amorphous HfO2 with 6.7 OH per nm², (cyclopentadienyl)tris(dimethylamido)hafnium adsorbed on a full inhibitor layer of trimethoxy(phenyl)silane (bound by SiPh(OMe)3 + H* → SiC8H11O2* + CH4O; 2.5 per nm²), 1.19 nm² cell, gas at 10 Pa | transition-state theory on ωB97M-V//r2SCAN+rVV10 (remark: not checked against measurements; one patch of a glass that a learned potential made; with estimated vibrations) | log10(equilibrium coverage) of the molecularly adsorbed species at 250 °C, as a fraction of sites and with reactions neglected -7.3